First-principles data

We ran r²SCAN+rVV10 on the etch step (*O)3Si(OCH3) + HF(g) + NH3(g) → (*O)2SiF(OCH3) + *OH + NH3(g) (HF breaking the Si-O back bond, with NH3 as the proton's relay) on low-cristobalite SiO$_{2}$(101) with 4.9 OCH$_{3}$ per square nanometre (cell area 1.63 nm²) and found that its pre-reaction highest occupied energy level of the slab with respect to vacuum is -6.72 eV, its energy of the lowest unoccupied state of the initial slab, referenced to vacuum is -0.48 eV, its position of the slab's highest occupied electronic level after the step and loss of any gaseous product (vacuum level set to zero) is -6.62 eV and its lowest unoccupied eigenvalue of the reacted slab, referenced to the vacuum level, with no gas-phase products present is -0.46 eV.
When the etch step (*N)2(*NH)SiH + HF(g) → (*N)(*NH)SiHF + *NH (HF breaking the Si-N back bond (to *N)) on β-Si$_{3}$N$_{4}$(0001) at 6.0 Si-H/nm² plus 6.0 NH/nm² (cell area 1.50 nm²) is calculated with r²SCAN+rVV10, the pre-reaction highest occupied energy level of the slab with respect to vacuum is -5.15 eV, the energy of the lowest unoccupied state of the initial slab, referenced to vacuum is -0.64 eV and the Δμ$_{⊥}$ per cell (initial surface → adsorbed products, outward positive) is -0.03 e Å.